Calculated properties

a mean-field microkinetic model on rev-vdW-DF2 (worse than guessing on published processes) gives thermal ALD of TiSi on Si-terminated TiSi(210) (axes b < c < a) from TiCpCl3, then SiH4, then H2 (doses: 10 Pa for 2 s then 100 Pa for 10 s then 100 Pa for 10 s, with 5 s purges) (remark: this model missed its lab check; the model has no sink for the precursor's carbon, so any that stays limits growth; some by-products' volatility is assumed; no growth of TiSi, with solid SiC favoured; that may be false, as this functional puts deposition too far uphill; the cycles swing, perhaps falsely, and their mean is taken) a net Si atom uptake per ALD cycle at 400 °C of 0.14 atoms/nm² and a net Ti atom uptake per ALD cycle at 400 °C of 0.071 atoms/nm².
a mean-field microkinetic model on optB88-vdW//rev-vdW-DF2 (worse than guessing on published processes) gives thermal ALD of TiSi2 on Si-terminated C49-TiSi2(021) (axes a < c < b) from Ti(CH3CH(CH3)O)4, then Si2Cl6, then H2 (doses: 10 Pa for 2 s then 100 Pa for 10 s then 100 Pa for 10 s, with 5 s purges) (remark: this model missed its lab check; growth from the precursor alone may be false; the model has no sink for the precursor's carbon, so any that stays limits growth; no growth of TiSi2, with solid TiC favoured; that may be false, as this functional puts deposition too far uphill) a net Si atom uptake per ALD cycle at 400 °C of 0.00 atoms/nm² and a net Ti atom uptake per ALD cycle at 400 °C of 0.015 atoms/nm².
a mean-field microkinetic model on rev-vdW-DF2 (worse than guessing on published processes) gives a thermal ALD Ti5Si3 film on a Ti5Si3(0001) substrate with mixed Si/Ti termination, dosed with Ti[N(CH3)2]4, then SiHCl3, then H2 (doses: 10 Pa for 2 s then 100 Pa for 10 s then 100 Pa for 10 s, with 5 s purges) (remark: this model missed its lab check; the model has no sink for the precursor's carbon, so any that stays limits growth; some by-products' volatility is assumed; no growth of Ti5Si3; that may be false, as this functional puts deposition too far uphill) a net Si atom uptake per ALD cycle at 200 °C of -0.061 atoms/nm² and a net Ti atom uptake per ALD cycle at 200 °C of -0.10 atoms/nm².
a mean-field microkinetic model on rev-vdW-DF2 (worse than guessing on published processes) predicts that thermal ALD of ZrSi2 on Si-terminated ZrSi2(021) (axes c < a < b) from ZrCpCl3, then SiH3Cl (doses: 10 Pa for 2 s then 100 Pa for 10 s, with 5 s purges) (remark: this model missed its lab check; the model has no sink for the precursor's carbon, so any that stays limits growth; saturation is unsure, as dense layers rebuild the surface; no growth of ZrSi2, with solid SiC favoured; that may be false, as this functional puts deposition too far uphill) has a net Si atom uptake per ALD cycle at 400 °C of 0.00 atoms/nm² and a net Zr atom uptake per ALD cycle at 400 °C of 0.00 atoms/nm².